DFT results

* RbCsSbF$_5$ [#38]: r²SCAN lowest optical phonon at the zone centre (negative if imaginary) 27.22 cm⁻¹, mean electronic relative permittivity 2.359, long-wavelength refractive index (mean over directions) 1.536
* lanthanum cobalt nickel arsenide (LaCoNiAs$_2$) [#119], uniaxially strained by -1% along [001]: r²SCAN (remark: doubtful: it relaxed to a cell whose proportions differ from the given one's by over 8%) net magnetic moment 0.4 μB/atom